First-principles data

r2SCAN meta-GGA gives Ba$_3$Pt$_3$Ga$_8$ [Immm, orthorhombic] a L* (CIELAB colour) of 79, a CIE a* of 0.00, a b* value of 6 and a C* value in CIELAB color space of 6.